| crystal | method | remark | result |
|---|---|---|---|
| monolayer MoTe2 on a RuO2 (110) electrode | r2SCAN+rVV10 with HSE06 band edges | this method failed a lab check: a barrier's change between two contacts, against spectra | n-SBH 1.06 eV; p-SBH 0.314 eV |
| P-3m1 MgCl2(0001) on P-6m2 InSe(0001), fit 2 | r2SCAN+rVV10 with HSE06 band edges | - | hole barrier from MgCl2 into InSe -3.31 eV; electron barrier from InSe into MgCl2 2.59 eV |